Relaxed structures from a DFT study of the reaction SiH2Cl2* → SiH2Cl* + Cl* on Si-terminated NbSi2(10-12) precovered with 6.5 Br per nm²

They can include metastable forms and reference structures, such as a clean host or a free molecule. Learned potentials proposed many of the starting structures, and made any amorphous part.

A slab (Br10Nb27Si60), relaxed in rev-vdW-DF2 with the first 45 atoms held:
97
Lattice="14.3393 0 0 -4.658 10.7008 0 0 0 25" pbc="T T F"
Si 10.837 1.617 6
Si 6.56 2.243 6.037
Si -0.275 5.184 6
Si 9.787 5.81 6.037
Si 2.952 8.751 6
Si -1.325 9.377 6.037
Si 13.782 0.504 6.487
Si 2.67 4.071 6.487
Si 5.897 7.638 6.487
Nb 8.364 0.541 6.881
Si 4.105 1.081 6.863
Nb 11.592 4.108 6.881
Si 7.332 4.648 6.863
Nb 0.479 7.674 6.881
Si 10.559 8.215 6.863
Nb 0.284 2.986 7.313
Nb 3.511 6.553 7.313
Nb 6.738 10.12 7.313
Nb 1.702 0.082 7.744
Nb 4.929 3.648 7.744
Nb 8.156 7.215 7.744
Si 9.119 3.031 7.763
Si -1.993 6.598 7.763
Si 1.234 10.165 7.763
Si 12.238 1.901 8.138
Si 1.126 5.468 8.138
Si 4.353 9.035 8.138
Si 6.803 2.023 8.588
Si 2.526 2.649 8.626
Si 10.03 5.59 8.588
Si 5.753 6.216 8.626
Si -1.082 9.157 8.588
Si 8.981 9.783 8.626
Si 9.748 0.911 9.076
Si -1.364 4.478 9.076
Si 1.863 8.045 9.076
Nb 4.331 0.947 9.47
Si 0.071 1.487 9.451
Nb 7.558 4.514 9.47
Si 3.298 5.054 9.451
Nb 10.785 8.081 9.47
Si 6.525 8.621 9.451
Nb 10.589 3.393 9.901
Nb -0.523 6.96 9.901
Nb 2.704 10.526 9.901
Nb 12.01 0.496 10.288
Si 5.064 3.417 10.318
Nb 0.896 4.081 10.346
Si 8.328 7.025 10.32
Nb 4.128 7.634 10.296
Si -2.81 10.571 10.347
Si 8.205 2.293 10.694
Si 11.4 5.864 10.678
Si 0.342 9.413 10.717
Si 1.751 6.687 11.122
Si 4.969 10.174 11.133
Si 12.84 3.062 11.208
Si 5.91 5.958 11.171
Si 9.212 9.59 11.176
Si 2.665 2.42 11.269
Si 5.72 1.307 11.74
Si 8.968 4.854 11.71
Si -2.107 8.432 11.708
Nb 0.24 1.373 12.046
Nb 3.552 4.99 11.966
Si -0.844 5.431 12.039
Si 10.4 1.863 12.135
Nb 6.79 8.532 12.111
Si 2.606 8.989 12.121
Nb 3.385 0.181 12.421
Nb 6.563 3.762 12.395
Nb 9.769 7.378 12.427
Nb 7.987 0.795 12.822
Nb 11.165 4.393 12.838
Si 12.155 0.328 12.877
Si 4.458 7.522 12.9
Nb 0.157 7.871 12.868
Si 1.251 4.942 12.981
Si 7.402 6.204 13.028
Si 4.224 2.775 13.098
Si -3.622 9.852 13.089
Si 8.835 3.117 13.503
Si -2.307 6.723 13.535
Si 1.039 10.198 13.484
Si 5.235 10.009 13.767
Si 12.484 2.434 13.923
Si 2.415 6.841 13.953
Br 0.659 2.959 14.354
Br 8.438 8.496 14.509
Br 6.399 5.131 14.889
Br 3.548 1.461 14.957
Br 6.879 0.344 15.329
Br 9.86 4.215 15.299
Br -1.05 7.557 15.336
Br 5.418 9.428 15.982
Br 12.36 1.712 16.114
Br 2.735 6.354 16.152
